HSE gives Co2P5O15 (space group P2/c) a largest absolute integrated magnetization in any Co atomic sphere of 2.91 μB. r²SCAN gives ScPd3Sn2 (space group Cmmm) a minimum scandium–palladium bond distance d_min of 2.77 Å and a minimum palladium–tin bond distance d_min of 2.83 Å. r²SCAN+rVV10 gives Na2Ce2USe6 (space group C2/m) a volume of 29.2 A^3/atom. r²SCAN+U gives tetragonal BaLaTi2O6 (space group P4/mmm) a plasma frequency of 2.71 eV, a vF,rms of 4.39 ×10⁵ m/s, a ρ0 × λ of 29.4 ×10⁻¹⁶ Ω m², a smallest principal plasma frequency of 2.70 eV, a maximum plasma energy ħω_p of 2.72 eV and a best-axis ρλ of 28.8 ×10⁻¹⁶ Ω m². r²SCAN gives monoclinic Ca3Au2Ga4 (space group C2/m) a theoretical E_gap of 0.00 eV. r²SCAN+U shifted to the HSE06 gap predicts that hexagonal Ba3Fe2PtO9 (space group P6_3mc) has a theoretical excess of the optical onset over the energy gap of 0.00 eV, an optical absorption edge at 10 μm⁻¹ (direct transitions only) of 0.99 eV, a direct optical absorption coefficient α at λ = 589 nm of 13 per μm and an ideal PCE at 0.5 μm absorber thickness (direct transitions only) of 31.1 %. r²SCAN predicts that orthorhombic PdPt5Sb2 (space group Pbam) has an average interband dielectric loss factor ε″ over the 800–2500 nm band of 34. r²SCAN gives YPdGe3 (space group P2/m) a principal EFG component Vzz at the Y site of 1.25 ×10²¹ V/m², an asymmetry parameter of the electric field gradient at Y of 0.21, a principal EFG component Vzz at the Pd site of -4.71 ×10²¹ V/m², an asymmetry parameter of the electric field gradient at Pd of 0.37, an unsigned quadrupole coupling constant (QCC) of Pd of 75.1 MHz and a highest NQR transition frequency for Pd of 22.0 MHz. r²SCAN predicts that orthorhombic Pd5Sb (space group Cmmm) has a DOS at the Fermi level of 0.54 per eV per atom. r²SCAN+rVV10 gives AgHg2InS4 (space group I-42m) a number of electrons in occupied 5p states per In atom of 1.6, a number of electrons in occupied 3p states per S atom of 4.9 and a mean energy of the filled sulfur 3p states measured from the valence band edge of -2.92 eV. HSE gives NbIrCuIn (space group F-43m) a theoretical minimum vertical gap between the valence and conduction bands of 1.51 eV, a theoretical band gap with SOC of 0.73 eV and a theoretical minimum direct band gap with spin-orbit coupling of 1.36 eV. r²SCAN predicts that ZnBeSe2 (space group P3m1) has a band gap pressure coefficient of 58.4 meV/GPa, a theoretical hydrostatic deformation potential of the gap (dE_g/dlnV) of -4.11 eV, a theoretical direct-gap volume deformation potential aV of -4.11 eV and a bulk modulus under hydrostatic loading of 70.4 GPa.